First-principles data

When a neutral P vacancy defect (VP) in In$_4$PAs$_2$Sb (No. 111) (32-atom supercell) is calculated with DFT-PBEsol, the calculated gap between the highest occupied and lowest unoccupied levels is 0.000 eV.
We ran hybrid DFT (HSE06) on Re on the Hf site (ReHf) in zircon-type hafnium(IV) silicate (1/8 substitution) and found that its calculated gap between the highest occupied and lowest unoccupied levels is 2.288 eV, its total spin magnetic moment of the cell is 1 Bohr magnetons and its largest on-site spin moment is 0.612 Bohr magnetons.
We ran hybrid DFT (HSE06) on Pd on the Cu site (PdCu) in Cu$_2$AgPS$_4$ (No. 31) (dopant: Pd, 6.25%) and found that its calculated gap between the highest occupied and lowest unoccupied levels is 1.272 eV, its total spin magnetic moment of the cell is 1 Bohr magnetons and its largest on-site spin moment is 0.536 Bohr magnetons.
We ran DFT-PBEsol on Zn on the N site (ZnN) in silver tetracyanoborate (No. 215) (1/16 substitution) and found that its calculated gap between the highest occupied and lowest unoccupied levels is 0.520 eV.
When neutral Al on the Sb site (AlSb) (next to 3 Al and 1 Ga) in Al$_4$GaPSb$_4$ (No. 8) (30-atom supercell) is calculated with hybrid DFT (HSE06) (remark: doubtful: the moment doesn't fit the electron count, so bands are partly filled on this k-mesh), the calculated gap between the highest occupied and lowest unoccupied levels is 0.000 eV, the total spin magnetic moment of the cell is 0.750 Bohr magnetons and the largest on-site spin moment is 0.054 Bohr magnetons.
When Ge on the Ga site (GeGa) in AlGa$_2$ScN$_4$ (No. 65) (1/8 substitution) is calculated with DFT (LDA), the calculated gap between the highest occupied and lowest unoccupied levels is 0.000 eV.
We ran hybrid DFT (HSE06) on Ir substituting for In in InGaZnO4 (R3m) (1 in 7) and found that its calculated gap between the highest occupied and lowest unoccupied levels is 1.679 eV.
When Al$_2$In$_5$CdSb$_8$ (No. 82) (pair in the far arrangement) is calculated with DFT-PBEsol, the calculated gap between the highest occupied and lowest unoccupied levels is 0.000 eV.
We ran AM05 on a neutral In vacancy defect (VIn) (site 5 of 8) in In$_8$P$_3$As$_5$ (No. 160) (48-atom supercell) and found that its calculated gap between the highest occupied and lowest unoccupied levels is 0.000 eV.
When a neutral Pb interstitial in PbBrI (R-3m) (24-atom cell) is calculated with evGW@r²SCAN, the calculated gap between the highest occupied and lowest unoccupied levels is 1.760 eV.
We ran MS-PBEl on a neutral Cs vacancy (6-fold site) in Cs4Fe2O5 (C2/c) (44-atom cell) (remark: not the ground state) and found that its calculated gap between the highest occupied and lowest unoccupied levels is 0.000 eV.
When Ni on the Ga site (NiGa) (3-fold site) in iron trigallide (No. 136) (1/24 substitution) is calculated with DFT-PBEsol (remark: doubtful: the moment doesn't fit the electron count, so bands are partly filled on this k-mesh), the calculated gap between the highest occupied and lowest unoccupied levels is 0.000 eV.
We ran HLE16 on a neutral Sn vacancy defect (VSn) (site 1 of 2) in PtSn$_4$S$_{10}$ (No. 164) (45-atom supercell) and found that its calculated gap between the highest occupied and lowest unoccupied levels is 0.104 eV.
When an atomically thin sheet of W$_2$Se$_3$Te is calculated with mBEEF, the calculated gap between the highest occupied and lowest unoccupied levels is 0.102 eV.
We ran DD-r²SCANH on Pb on the Ag site (PbAg) in ZnAgRbSe$_2$ (No. 12) (1/6 substitution) and found that its calculated gap between the highest occupied and lowest unoccupied levels is 1.669 eV, its total spin magnetic moment of the cell is 1 Bohr magnetons and its largest on-site spin moment is 0.269 Bohr magnetons.
We ran hybrid DFT (HSE06) on Si substituting for O in cubic BaZrO3 (Pm-3m) (8.33% Si) and found that its calculated gap between the highest occupied and lowest unoccupied levels is 1.317 eV, its total spin magnetic moment of the cell is 2 Bohr magnetons and its largest on-site spin moment is 0.820 Bohr magnetons.
When Bi on the Te site (BiTe) in SnAg$_2$Se$_2$Te (No. 8) (1/6 substitution) is calculated with r²SCAN+D3(BJ)-ATM+SOC, the calculated gap between the highest occupied and lowest unoccupied levels is 0.000 eV.
We ran SOGGA on Bi on the Ge site (BiGe) (next to 4 Si) in SiGe (No. 115) (1/32 substitution) and found that its calculated gap between the highest occupied and lowest unoccupied levels is 0.000 eV.
We ran hybrid DFT (HSE06) on neutral As on the Ru site (AsRu) (next to 2 As and 4 P) in RuAsP (No. 10) (24-atom supercell) and found that its calculated gap between the highest occupied and lowest unoccupied levels is 0.000 eV.
We ran HSE12s on neutral He in an interstitial position (He$_{i}$) in Sn$_2$Cd$_2$AsSb$_3$ (No. 5) (32-atom supercell) and found that its calculated gap between the highest occupied and lowest unoccupied levels is 0.133 eV.
When S on the Se site (SSe) in cadmium(II) selenide (No. 225) (1/27 substitution) is calculated with r²SCAN+D3(BJ), the calculated gap between the highest occupied and lowest unoccupied levels is 0.041 eV.
We ran DFT (LDA) on Cl substituting for Te (site 5 of 5) in Sn4Ge2STe5 (P3m1) (1 in 20) and found that its calculated gap between the highest occupied and lowest unoccupied levels is 0.000 eV.
When neutral interstitial Mo (Mo$_{i}$) in VMo$_2$WTe$_8$ (No. 187) (36-atom supercell) is calculated with DFT (r2SCAN) (remark: doubtful: the moment doesn't fit the electron count, so bands are partly filled on this k-mesh), the calculated gap between the highest occupied and lowest unoccupied levels is 0.000 eV.
We ran r²SCANh on Ge on the Bi site (GeBi) in BiLaO$_4$ (No. 14) (1/4 substitution) and found that its calculated gap between the highest occupied and lowest unoccupied levels is 1.961 eV, its total spin magnetic moment of the cell is 1 Bohr magnetons and its largest on-site spin moment is 0.756 Bohr magnetons.